Simulation summary

* CuLiTe [#216]: r²SCAN+rVV10 average volume per atom 18.6 Å³ per atom
* Hf6NiTe8 [#148]: r²SCAN average volume per atom 32.5 Å³ per atom
* C11b WSi2: r²SCAN calculated density 9.90 g cm⁻³, energy relative to competing phases -101 meV per atom, cohesive energy E_c 6.08 eV atom⁻¹, D(E_F) 0.06 per eV per atom; vs experiment: density = 9.88 g/cm³ (tetragonal MoSi2 type)
* Ga2Ni3Si [#164]: r²SCAN calculated density 8.24 g cm⁻³, energy relative to competing phases 121 meV per atom, cohesive energy E_c 4.40 eV atom⁻¹, D(E_F) 0.31 per eV per atom
* WTa2C3 [#187]: r²SCAN shear modulus of elasticity 241 GPa, elastic modulus 590 GPa
* Sm3Ru2Ge4 [C2/m], (31-1) surface: r²SCAN E_surf 1.23 J/m^2
* (010) C12As4N12BrF31 surface [#1]: r²SCAN+rVV10 E_surf 0.11 J/m^2
* Bi2MgPtO6 [P21/c]: HSE06 formation energy per atom -1.26 eV atom⁻¹
* (021) Au3CuTi4 surface [#25]: r²SCAN E_surf 1.63 J/m^2
* NiRaC2 [#119], treated as non-magnetic: r²SCAN+rVV10 formation energy per atom -0.01 eV atom⁻¹
* (101) Fe3Se4 surface [#12]: r²SCAN work function 5.18 eV
* W2FeAgO8 [#13]: r²SCAN+U calculated density 7.59 g cm⁻³, energy relative to competing phases -3 meV per atom
* MoTi4N5 [#87], neutral V_N defect: r²SCAN vacancy-induced Δμ_tot 0.00 μB
* CsCu3Co4Ge2O12 [Amm2]: r²SCAN+U fractional area of the dominant set of symmetry-equivalent faces on the Wulff polyhedron 62 %, mean surface energy of the equilibrium morphology 0.67 J/m^2
* Nb2HfC2 [#71]: r²SCAN formation energy per atom -0.74 eV atom⁻¹
* Ir2TiAl [I4/mmm]: OFR2 calculated density 13.52 g cm⁻³, D(E_F) 0.23 per eV per atom
* Si3As4 [#215]: HSE06 average volume per atom 21.5 Å³ per atom
* (102) In4SbAsP2 surface [#5]: r²SCAN+rVV10 ionization energy 5.14 eV
* NbMg2Li3O6 [#70]: r²SCAN formation energy per atom -2.76 eV atom⁻¹
* Ta2GaAl [P4mm]: r²SCAN total magnetic moment per atom 0.00 Bohr magnetons per atom
* Hf5Ca3C5O3 [#123]: GGA-PBEsol average volume per atom 12.7 Å³ per atom
* (001) HgAuMn surface [#38]: RPBE DFT-RPBE adsorption energy E_ads of O 1.52 eV
* Zr14NbAg2Hg2Sn [P42/m], (211) surface: r²SCAN+rVV10 E_surf 2.03 J/m^2
* LiHCO3 [#2]: HSE06 theoretical band gap 7.40 eV